DFT results

Q: What does DFT-r2SCAN give for ZnGa5Bi (No. 123)?
A: The DOS at the Fermi level (SOC included) is 0.38 per eV per atom.

Task: estimate the DFT-r2SCAN result for Mg8Ga3Ge2 (Cmmm).
Answer: Ga-4s N(E_F) per eV per Ga atom 0.078, Ga-4p N(E_F) per eV per Ga atom 0.52, Ge-4s N(E_F) per eV per Ge atom 0.013 and Ge-4p N(E_F) per eV per Ge atom 0.18

Task: estimate the DFT-r2SCAN result for Ba3Ta6Si4O26 (No. 189).
Answer: principal EFG component V_zz at the Ba site -1.92 ×10²¹ V/m², (V_xx − V_yy)/V_zz at the Ba site 0.37, size of the Ba NMR quadrupolar coupling C_Q 11.0 MHz, highest pure quadrupole resonance frequency of barium 5.60 MHz, principal EFG component V_zz at the Ta site -16.7 ×10²¹ V/m² and (V_xx − V_yy)/V_zz at the Ta site 0.04

Q: What does DFT-r2SCAN give for RaIrF6 (No. 148)?
A: The saturation magnetic polarisation J_s is 0.096 T.

Q: What does r2SCAN+rVV10 shifted to the HSE06 gap give for C28H20Br2HgN8O2 (No. 2)?
A: The long-wavelength index of refraction is 1.96, the ε_∞ is 3.84, the RI at 589 nm is 2.09, the birefringence in the long-wavelength limit is 0.580, the optical birefringence at 589 nm is 0.773 and the direct absorption edge (α = 1 μm⁻¹) is 2.50 eV.

Q: What does r2SCAN+U give for AcPaMo2O8 (No. 82)?
A: The magnetic moment at the Pa site is 0.16 Bohr magnetons.

Task: estimate the DFT-r2SCAN result for Y2RuPt3Ge4 (P-4m2).
Answer: average Y Bader charge 1.83 e, average Ru Bader charge -0.49 e, average Pt Bader charge -1.35 e and average Ge Bader charge 0.22 e

Q: What does DFT-r2SCAN give for NiRh3B3 (No. 148)?
A: The interband ε_2 averaged over 800–2500 nm is 43.

Task: estimate the r2SCAN+rVV10 result for Ag5PTe2Se4 (Amm2).
Answer: density 6.43 g/cm³

Task: estimate the r2SCAN+rVV10 result for YSbTe (I4/mmm).
Answer: Y 4d electron count per atom (filled states) 2.0, Sb 5s electron count per atom (filled states) 1.7, occupied Sb 5s band center relative to the Fermi level -9.26 eV, Sb 5p electron count per atom (filled states) 3.4, Te 5s electron count per atom (filled states) 1.7 and occupied Te 5s band center relative to the Fermi level -10.90 eV

Task: estimate the r2SCAN+rVV10 shifted to the HSE06 gap result for Rh3SBr7 (No. 156).
Answer: theoretical absorption onset relative to the band gap 0.09 eV, direct absorption edge (α = 10 μm⁻¹) 2.48 eV, optical absorption coefficient for vertical transitions at a wavelength of 589 nm 0.00 per μm and photovoltaic efficiency limit of a 0.5 μm film from direct optical transitions 17.2 %

Task: estimate the DFT-r2SCAN result for Ru5ZnAl6 (Immm).
Answer: average Ru Bader charge -2.34 e, average Zn Bader charge -0.23 e and average Al Bader charge 1.99 e